Simulation summary

crystal & space group & functional & G-modulus [GPa] & elastic modulus [GPa] \\
\hline
ordered Cd$_{0.5}$Zn$_{0.5}$Te & P$\bar{4}$m2, #115 & r2SCAN meta-GGA & 18 & 49 \\
Mg$_{2}$FeV$_{4}$O$_{2}$(PO$_{4}$)$_{4}$(OH)$_{2}$ & P$\bar{1}$, #2 & r²SCAN+U & 69 & 177 \\
lead titanium nitride PbTi$_{11}$N$_{11}$ & P4/nmm, #129 & r2SCAN meta-GGA & 81 & 198 \\
V$_{3}$FeCoPd$_{2}$Zn & P4mm, #99 & r2SCAN meta-GGA & 77 & 200 \\
titanium chromium manganese carbide Ti$_{3}$CrMn$_{2}$C & Fd$\bar{3}$m, #227 & r2SCAN meta-GGA & 107 & 248 \\
vanadium aluminum carbide V$_{4}$AlC$_{4}$ & I4/m, #87 & GGA-PBEsol & 150 & 374 \\
cesium silicide CsSi & I4$_{1}$/acd, #142 & r2SCAN meta-GGA & 8 & 22 \\
Ta-Fe-Co compound Ta$_{2}$Fe$_{3}$Co & P6$_{3}$/mmc, #194 & r2SCAN meta-GGA & 89 & 230 \\
Fe9Pd9Pt8 & P4/m & r2SCAN meta-GGA & 73 & 196 \\
zinc blende GaBi & - & r²SCAN+rVV10 & 24 & 62 \\
calcium niobium oxide CaNb$_{18}$O$_{45}$ & C2/m, #12 & r2SCAN meta-GGA & 57 & 154 \\
Cr(SO$_{4}$)F & C2/c, #15 & r²SCAN+U & 53 & 128 \\
Mn3CoPd2 & P4/mmm & r2SCAN meta-GGA & 74 & 191 \\
CoMnO$_{3}$(OH) & Pmn2$_{1}$, #31 & r2SCAN meta-GGA & 145 & 353 \\
manganese cobalt germanide Mn$_{4}$CoGe & Cmmm, #65 & r2SCAN meta-GGA & 66 & 164 \\
Sn$_{3}$Sb$_{2}$Te$_{6}$ & R$\bar{3}$m, #166 & r²SCAN+rVV10 & 24 & 60 \\
CuSO4·5H2O & P-1 & r²SCAN+rVV10 & 16 & 42 \\
Ag3(HSeO4)(SeO4) & Cc & r2SCAN meta-GGA & 8 & 22 \\
titanium nickel silicide TiNi$_{6}$Si & P4/mmm, #123 & r2SCAN meta-GGA & 108 & 280 \\
Fe-Ir-Ga compound Fe$_{6}$Ir$_{7}$Ga & R$\bar{3}$, #148 & r2SCAN meta-GGA & 99 & 263 \\
Sc2Fe3Co & R-3m & r2SCAN meta-GGA & 76 & 189 \\
tetragonal perovskite BiCoO$_{3}$ & - & r2SCAN meta-GGA & 41 & 106 \\
scandium palladium germanide ScPd$_{2}$Ge & Fm$\bar{3}$m, #225 & r2SCAN meta-GGA & 12.5 & 36.6 \\
hafnium iron phosphide HfFeP & P$\bar{6}$2m, #189 & r2SCAN meta-GGA & 111 & 278 \\